DFT results

[DFT-PBEsol] AsB2N [P-4m2], -1% biaxial strain in the (110) plane (remark: doubtful: differences from other cells or methods may come from unequal k-meshes, smearings or other settings): minimum optical phonon frequency ω_min at the Γ point (imaginary modes negative) = 293.2 1/cm
[DFT-PBEsol] MoRu [P-6m2], -2.4% biaxial strain in the (0001) plane: lattice strain perpendicular to the (0001) planes = 1.435 %
[SevenNet-0 (machine-learned potential)] FeMoNi2P2 [Amm2]: minimum optical phonon frequency ω_min at the Γ point (imaginary modes negative) = -88.32 1/cm
[Tersoff (force field)] Si5Ge3 [P-43m], -2.25% uniaxial strain along [110] (remark: without LO-TO splitting): highest Γ-point phonon frequency = 511 1/cm
[MS2] alpha-gallium, -2.4% biaxial strain in the (001) plane: density of states within about 0.2 eV of the Fermi energy = 0.198 states/eV per atom
[mBJ] ordered Hg0.25Zn0.75S0.5Se0.5 [Cm], +1.5% uniaxial strain along [100]: calculated min. direct gap = 1.562 eV
[PBE+U] La2MnSbO7 [Imma]: unit-cell edge length a = 7.375 Å, length of lattice vector b = 7.680 Å, length of lattice vector c = 10.73 Å
[PW91] Se4SnZr, nanosheet: work function = 5.9 eV
[DFT (LDA)] Ge2Ru6Si [P-6], +1% biaxial strain in the (0001) plane, other dimensions held: calculated band gap Eg = 0.0 eV
[DFT-PBE] CaCdAsBr [Pmm2]: Debye temperature (elastic) = 126.3 K
[SevenNet-0 (machine-learned potential)] ordered W0.5Mo0.5O3 [P4cc], -1% biaxial strain in the (001) plane: energy difference ΔE with respect to the unstrained lattice = 0.679 meV per atom, mean biaxial stress (tension positive) = -0.873 GPa
[DFT-PBE] Cl4PbSn [R-3m]: average electron effective mass = 0.51 mₑ
[DFT-PBEsol] PtSe4Sn, nanosheet, +1.2% biaxial strain in its plane: ionization potential = 5.5 eV
[HSE06@PBE] I2SSb2Se, nanosheet, -3% biaxial strain in its plane (remark: doubtful: the step to a band edge, which was taken from another method's bands, may not hold here): calculated band gap Eg = 2.4 eV
[DFT-PBEsol] Fe3Ni8Pt [Pmmm]: unit-cell edge length a = 3.544 Å, length of lattice vector b = 3.546 Å, length of lattice vector c = 10.56 Å, mass per unit volume = 10.41 g cm⁻³, average nearest-neighbor distance = 2.469 Å
[DFT-PBEsol] ScYAl2O6 [P4/mmm]: heat of formation = -3.2 eV/atom
[PET-OMAD-S (machine-learned potential)] Cd4S3Se3Zn2 [P3m1], +1.5% biaxial strain in the (0001) plane: energy difference ΔE with respect to the unstrained lattice = 3.191 meV per atom, mean biaxial stress (tension positive) = 1.364 GPa
[PET-OMAD-S (machine-learned potential)] C2GaTa [P3m1]: minimum optical phonon frequency ω_min at the Γ point (imaginary modes negative) = 34.77 1/cm
[MACE-MPA-0 (machine-learned potential)] Al3N4Ti [Pm]: minimum optical phonon frequency ω_min at the Γ point (imaginary modes negative) = 175.4 1/cm
[SevenNet-l3i5 (machine-learned potential)] CoFe [P-6m2] (remark: without LO-TO splitting): highest Γ-point phonon frequency = 279 1/cm
[DFT-PBE] SeSnTe [P-3m1] (remark: doubtful: it includes the strain energy of another functional's geometry): heat of formation = -0.1 eV/atom
[PET-OMat-S (machine-learned potential)] PtRu3 [Pm-3m]: isotropic shear modulus μ (Hill approximation) = 180.1 GPa, isotropic Young's modulus in the Voigt–Reuss–Hill (VRH) scheme = 446.1 GPa, second-order elastic constant C11 = 461.4 GPa, second-order elastic constant C12 = 196.0 GPa, second-order elastic constant C44 = 221.0 GPa, ν (Hill average) = 0.239
[DFT-PBE] PdPt3Si4Zr4 [Pm]: avg. NN distance at the Pd site (4 neighbors) = 2.524 Å
[BLYP] Ba2F12TaY [C222] (remark: doubtful: it includes the strain energy of another functional's geometry): heat of formation = -3.8 eV/atom